DFT results

formula & space group & method & computed band gap [eV] \\
\hline
C$_{10}$O$_{10}$Tc$_{2}$ & C2/c & HSE12s & 3.7 \\